crystal; space group; functional; bulk modulus B_0 [GPa]
CrMoO₄; C2/m, #12; r²SCAN+U; 175
KSr5Ni8Zn4Ge7As5; P4mm; r²SCAN; 52